{"compound": "a-InGaZnO4 (cooling rate 3 K/ps)", "system": "Ga atom (bonded to 4 O; 3.87 Å from the defect) (the higher in coupling of 2 such) at an O vacancy holding one H (charge +1; as H on metal; the missing O was bonded to 2 In and 1 Zn; nearest metals Zn at 1.8 Å, In at 2.1 Å, In at 2.1 Å, Ga at 3.3 Å and Zn at 3.5 Å)", "method": "LAK on r²SCAN geometries", "remark": "such values missed their lab check; a learned potential made the glass", "⁷¹Ga QCC (C_Q) [MHz]": -9.7}